Calculated properties

Q: What does r2SCAN+rVV10 give for a Pca2_1 ZrO2 (011) slab in vacuum (8 cation layers) (polar direction c, 3 O → 2 N exchanges at a density of 1 per 38 Å² on each side) (remark: not checked against measurements; includes the effect of the field from its faces' net charge)?
A: The surface excess stress per side of the slab, parallel to the 5.27 Å cell axis (negative if compressive) is -0.15 N/m, the half the slab's total excess 2D stress perpendicular to the 5.27 Å lattice vector (tensile positive) is 3.41 N/m and the unsigned excess shear stress τ per film face along the cell's 5.27 Å side is 0.27 N/m.